First-principles data

formula  space group  method  remark  result
Cu₂Hf₄S  C2/m, #12  r2SCAN  metallic, and in good metals electrons carry most of the heat  Pugh's ductility index (B/G) 2.27; longitudinal sound velocity 4.40 km/s; transverse wave speed cT 2.32 km/s; mean acoustic wave velocity 2.59 km/s; characteristic Debye temperature Θ 294 K; minimum lattice thermal conductivity 0.73 W/mK
AsSe₂Sn₄Te  P2/m, #10  r²SCAN+rVV10  -  bare Drude plasma energy 4.19 eV; lowest unscreened intraband plasma energy over electric-field directions 3.86 eV; lowest plasmon energy ħω_pl 15.47 eV; negative of the ratio of the real to the imaginary part of the permittivity at 633 nm 0.18; solar absorptance of an opaque sample 36 %; luminous transmittance T_lum for a 10 nm thin film 9 %